Computed values

DFT (r2SCAN) predicts that 3R-CaGe2 has a mean density of states in a window of roughly ±0.2 eV centred on EF of 0.133 states/eV per atom, a directionally averaged bare plasma frequency of 1.859 eV, a bare c-axis plasma frequency ωp,c of 2.276 eV, a ρ × λ (directional average) of 72.67 10⁻¹⁶ Ω m², a ρ0λ within the basal plane of 84.28 10⁻¹⁶ Ω m² and a c-axis resistivity scaling figure of merit (ρ0λ) of 56.97 10⁻¹⁶ Ω m².

DFT (PBEsol) gives rock salt LaS a mean density of states in a window of roughly ±0.2 eV centred on EF of 0.549 states/eV per atom, an average band velocity magnitude at EF of 7.191 10⁵ m/s, a VRH shear modulus G of 43.87 GPa, a Young's modulus (Voigt–Reuss–Hill average) of 113.2 GPa, a C11 of 220.5 GPa and a C12 of 25.10 GPa.

DFT (PBEsol) predicts that rock salt NbC (pressure: 3 GPa) has a mean density of states in a window of roughly ±0.2 eV centred on EF of 0.357 states/eV per atom, an average band velocity magnitude at EF of 8.252 10⁵ m/s, a directionally averaged bare plasma frequency of 7.638 eV and a ρ × λ (directional average) of 7.020 10⁻¹⁶ Ω m².

vdW-DF gives α-Ca a mean density of states in a window of roughly ±0.2 eV centred on EF of 1.206 states/eV per atom, a directionally averaged bare plasma frequency of 4.395 eV and a ρ × λ (directional average) of 12.01 10⁻¹⁶ Ω m².